DFT results

We ran HSE06+BSE on AcHClI (R3m, No. 160) and found that its electron–hole binding energy of the lowest direct excitonic state is 0.521 eV, its energy of the first bright exciton is 4.445 eV and its n_BSE(589 nm) is 2.239.

We ran HSE06+BSE on a sheet of Sb2SSe2 and found that its electron–hole binding energy of the lowest direct excitonic state is 0.267 eV and its energy of the first bright exciton is 1.188 eV.

When Y2H2ClI3 (P3m1, No. 156) is calculated with HSE06+BSE, the electron–hole binding energy of the lowest direct excitonic state is 0.424 eV, the energy of the first bright exciton is 3.732 eV and the n_BSE(589 nm) is 2.480.

We ran HSE06+BSE on Sc2C3N6 (C2/m, No. 12) and found that its electron–hole binding energy of the lowest direct excitonic state is 0.670 eV, its energy of the first bright exciton is 2.616 eV, its optical absorption threshold at 10 per micron is 2.538 eV, its reflectance at 589 nm is 19.77 % and its n at 589 nm is 2.601.